Computed values

PET-OMAD-S (machine-learned potential) run on monoclinic YScTa2Ir4P4 (space group No. 6) finished: shear modulus (VRH average) = 50.56 GPa, E_VRH = 137.4 GPa, Γ-point frequency of the computational cell's topmost phonon branch = 322.0 cm^-1, Poisson's ratio (Hill) = 0.359, longitudinal wave velocity of the polycrystalline aggregate = 4.602 km/s, transverse acoustic velocity v_T in polycrystalline form = 2.159 km/s